formula; symmetry; system; theory; remark; result
amorphous SiO2 with a surface OH density of 4.1 nm⁻²; -; "O atom (in C2H7O2Si; bonded to C and Si; accepting an H bond from O) of the adsorbed product of the step O-SiMe(OMe)2* + H2O → O-SiMe(OH)(OMe)* + MeOH (earlier: SiMe(OMe)3 binds at O-H and loses OMe as MeOH), 0.69 nm⁻² coverage"; HSE06 ΔSCF on r²SCAN+rVV10 geometries; "its lab check passed, but had no case like this; one small patch, and a learned potential made the glass; the surface is metastable, as it has a lower form; the product may have lower forms"; "core-level O 1s binding energy (from the vacuum level of the adsorbate-free surface, calibrated to one measured line) 538.22 eV; core-level O 1s binding-energy shift (relative to the substrate's own line) 0.05 eV"
RhSi; Pnma; Pt migration by the interstitial mechanism, axes b < a < c; RPBE on r²SCAN geometries; not checked against measurements; "migration barrier (along [010]) 0.87 eV; migration barrier (in all three dimensions) 2.13 eV; solution energy at the highest saddle (against bulk Pt) 3.34 eV; energy of the true interstitial above the lowest form, where it takes a host atom's site 0.31 eV; migration barrier as a true interstitial, never resting on a host atom's site 1.30 eV"
bare cubic TaN(100), distorted; -; "reaction HfCl3* → HfCl2* + Cl* (further dissociation; following HfCl4 → HfCl3* + Cl*; the grafted Hf is bonded to one N of the surface), periodic surface cell, 1.54 nm²"; rev-vdW-DF2//r²SCAN+rVV10; "not checked against measurements; its electronic state is in doubt; the ideal slab's distortion is peculiar to this cell"; "activation barrier 0.51 eV; reverse barrier 0.04 eV"
diamond cubic Si; Fd-3m; In on Si's site next to interstitial Cr, charge 0, spin 5/2, about C3v symmetry, nucleus: Si with 4 Si at 2.32 to 2.36 Å, 4.82 Å from the atom with the most spin, mean of 3 alike; DD-PBE0 on HSE06 geometries; the isotropic part lacks core polarization; "isotropic ²⁹Si hyperfine coupling a -6.47 MHz; axial ²⁹Si hyperfine coupling b (A∥ = a + 2b) -0.45 MHz"
N on O's site near the interface of amorphous Al2O3 on amorphous InGa3Zn2O8; -; 6.3 Å into the amorphous InGa3Zn2O8 from interface 1, at a site bonded to 1 Ga + 2 In + 1 Zn; HSE06; "one site in one model; a metastable level; the glass itself may hold the carrier; includes a wider rearrangement of the stack; not converged with the cell's size; its depth differs with its charge; this method missed its lab check"; "transition level above valence band of amorphous InGa3Zn2O8 (+2/+1) 2.15 eV; transition level below conduction band of amorphous InGa3Zn2O8 (+2/+1) 0.71 eV; transition level above valence band of amorphous Al2O3 (+2/+1) 1.93 eV; transition level below conduction band of amorphous Al2O3 (+2/+1) 3.51 eV"
W segregated at the Σ9 (114)[1-10] symmetric tilt grain boundary in fcc Ir; -; replacing Ir at the most compressed boundary site, coverage of one solute atom per 1.25 nm²; r2SCAN; this method missed its lab check; segregation energy from a substitutional site in bulk Ir (negative if bound) 0.20 eV
monoclinic Ga2O3; -; Al_i center, charge state +3, free-carrier scattering neglected, defect concentration 1 × 10²⁰ cm⁻³, directionally averaged; PBEsol (partly with r²SCAN force constants) + T-matrix and Boltzmann transport; "the same calculation in r2SCAN missed its lab check on dopants that give free carriers; the defect's scattering is probably a little low"; "lattice thermal conductivity at 200 K 16.2 W/(m K); lattice thermal conductivity at 400 K 8.95 W/(m K); lattice thermal conductivity at 600 K 6.37 W/(m K)"
low-density amorphous InGaZnO4 (4.75 g/cm³); -; "Ga atom (with a share of the trapped electrons; neighbours O at 1.85, 1.88 and 1.89 Å; nearest metal Zn at 2.45 Å; 4.6 Å from the defect) at interstitial H (charge -1; as a hydroxyl; nearest metals Zn at 2.6 Å, Zn at 2.7 Å, In at 3.0 Å, Ga at 3.5 Å and In at 3.8 Å)"; HSE06 on r²SCAN geometries; "such values missed their lab check; a learned potential made the glass; the structure isn't a minimum in HSE06; metals trap two of the electrons, and in HSE06 such forms are almost never as stable as charge +1; includes a lasting rearrangement of the glass"; "quadrupole coupling C_Q of ⁷¹Ga -17.4 MHz; field-gradient asymmetry η 0.31"